Calculated properties

According to hybrid DFT (HSE06), YNi4Si (space group Cmmm) (with the a axis shorter than b) (remark: not checked against measurements; this method has a lower state, which isn't used) has a Sharvin conductance per unit area through the (001) plane of 0.634 ×10¹⁵ S/m², a Sharvin conductance per unit area through the (100) plane of 0.524 ×10¹⁵ S/m², a Sharvin conductance per unit area through the (010) plane of 0.696 ×10¹⁵ S/m², a Sharvin conductance per unit area through the (110) plane of 0.556 ×10¹⁵ S/m², a Sharvin conductance per unit area through the (101) plane of 0.602 ×10¹⁵ S/m² and a Sharvin conductance per unit area through the (011) plane of 0.684 ×10¹⁵ S/m².
At the harmonic transition-state theory on rev-vdW-DF2 level, Rh(C₂H₅)* → Rh* + C₂H₅* on the Al/Rh-terminated (110) surface of RhAl (remark: this method missed its lab check on barriers) shows a log10 k_fwd (s⁻¹) at 200 °C of 4.3, a log10 k_fwd (s⁻¹) at 300 °C of 5.8, a log10 k_fwd (s⁻¹) at 400 °C of 6.9 and a log10 of the site-normalized backward rate constant in s⁻¹ at unit coverages, 300 °C of 9.7.
According to DD-r2SCAN + one-dimensional multiphonon theory with HSE06 coupling, interstitial Rh in 4H-SiC (space group P63mc) (net spin 1 μB at charge 0 and 0 μB at charge -1) (remark: the carrier changes its orbital on the way; from an extrapolated curve; other routes probably dominate; depends on where the coupling is taken; such values missed their lab check badly, and real capture can be far faster) has a direct NMP hole capture cross section, 300 K, charge state -1 of 2.2e-18 cm².
At the DFT (PBEsol) level, B1-phase AlN with Zn occupying 25% and Si occupying 25% of cation sites (zero stress, one Al₂₄Zn₁₂Si₁₂N₄₈ special quasirandom structure (SQS)) (remark: not checked against measurements) shows an a-axis length of 4.077 Å.
At the DD-PBE0 level, a single F-for-O substitution in an amorphous InGaZnO₄ model obtained by cooling at 3 K ps⁻¹ (O site, pre-defect bonds to Ga of 1.89/1.89/1.92 Å, E_F = E_C, vs. ½F₂ and ½O₂) (remark: a learned potential made the glass; not checked against measurements; one site in one model; includes a lasting rearrangement of the glass) shows an E^f (q = +1) of -0.65 eV and an E^f (q = -1) of -0.13 eV.
At the transition-state theory on optB88-vdW//r2SCAN+rVV10 level, the reaction [C2H5O]* + Ru(EtCp)2 → EtCp* + [C2H5O]Ru(EtCp) (Ru(EtCp)2 = bis(ethylcyclopentadienyl)ruthenium) at a full inhibitor layer of ethanol (bound by EtOH → C2H5O* + ½ H2; 6.7 per nm²), less one molecule per cell, on pristine TiN(100) (lateral cell area 1.78 nm², under 10 Pa of gas) (remark: not checked against measurements; a lower path may exist; from a constrained structure, not a true saddle; with estimated vibrations) shows a base-10 logarithm of the reactive sticking coefficient, 250 °C of -54.7.
At the ωB97X-D3(BJ) level, gaseous YCl3(CO)⁺ (doublet, cation of: carbonyltrichloroyttrium) shows a zero point energy (ZPE) of 0.274 eV, a lowest harmonic vibrational wavenumber of 14 cm^-1 and a harmonic wavenumber of the highest-frequency mode of 2355 cm^-1.
At the PBEsol + dilute-defect thermodynamics level, antisite–interstitial pair (Sc_Al + Al_i) in AlSc (space group Pm3̄m) (lowest-energy structure identified) (remark: not checked against measurements) shows an effective formation energy at 300 °C in the stoichiometric crystal of 3.87 eV, an E_f^eff (300 °C, 0.2 at.% excess Al) of 4.37 eV and an E_f^eff (300 °C, 0.2 at.% excess Sc) of 3.40 eV.